## bare Mo(110), surface Mo atom (bonded to 10 Mo, and to 2 C and Hf of the adsorbate; 0.3 Å above the adsorbate-free surface's top heavy atom) beside intact adsorbed HfCp(NMe2)3, coverage 0.89 per nm²
r²SCAN on r²SCAN+rVV10 geometries results
remark: partly dissociated, with a bond stretched by over 18%
ground-state QTAIM charge of Mo: 0.31 e
net Bader charge of the core-ionized molybdenum atom, core-hole charge included: -0.16 e